Computed values

| Formula | Case | Theory | Remark | Result |
|---|---|---|---|---|
| c-In2O3 | Co substitutional on In (Co_In), S6-symmetric In site, charge +1, 1 unpaired electron, no free-carrier scattering, 1e20 defects/cm³ | HSE06 (partly with r2SCAN force constants) + T-matrix and Boltzmann transport | the same calculation in r2SCAN missed its lab check on dopants that give free carriers; the defect's scattering is probably a little low; leaves out scattering by the defect's spin or reorientation; the change in the bonds probably reaches beyond the atoms calculated | average rate of phonon scattering by defects at 0.5 THz from bond-stiffness changes alone 0.0083 ns⁻¹; average rate of phonon scattering by defects at 1 THz from bond-stiffness changes alone 0.12 ns⁻¹; average rate of phonon scattering by defects at 1.5 THz from bond-stiffness changes alone 0.62 ns⁻¹; average rate of phonon scattering by defects at 2 THz from bond-stiffness changes alone 2.3 ns⁻¹; average rate of phonon scattering by defects at 3 THz from bond-stiffness changes alone 23 ns⁻¹; average rate of phonon scattering by defects at 4 THz from bond-stiffness changes alone 49 ns⁻¹ |
| bare monoclinic HfO2(001) | surface O atom (bonded to 3 Hf; 2.7 Å below the adsorbate-free surface's top heavy atom) beside intact adsorbed Cl2, coverage 0.95 per nm² | r2SCAN ΔSCF on r2SCAN+rVV10 geometries | its lab check passed, but had no case like this; the surface is metastable, as it has a lower form; partly dissociated, with a bond stretched by over 18%; at best metastable, as a reacted form is lower; a bond of the surface opens | BE(O 1s) relative to E_vac of the surface prior to adsorption (single-line experimental calibration) 535.68 eV; O 1s relative binding energy (substrate line set to zero) -0.37 eV; initial-state contribution to the O 1s core-level shift relative to the substrate peak -0.42 eV; screening component of the substrate-referenced oxygen 1s binding-energy shift 0.05 eV |
| the gas-phase ligand exchange InF3 + Al(N(CH3)2)3 → In(N(CH3)2)F2 + Al(N(CH3)2)2F | - | PW6B95-D3(BJ)//ωB97X-D3(BJ) | not checked against measurements | enthalpy of reaction at 298 K -74.9 kJ mol⁻¹ |
| amorphous 1:3:2 indium-gallium-zinc oxide | O atom (bonded to 2 Ga and 1 Zn; 2.69 Å from the defect) at an O vacancy holding one H (charge +1; as H on metal; the missing O was bonded to 2 Ga and 2 Zn; nearest metals Zn at 1.7 Å, Ga at 1.9 Å, Ga at 2.3 Å, Zn at 2.4 Å and Ga at 3.4 Å) | HSE06 on r2SCAN geometries | such values missed their lab check; a learned potential made the glass | nuclear quadrupole coupling constant C_Q of ¹⁷O 4.46 MHz |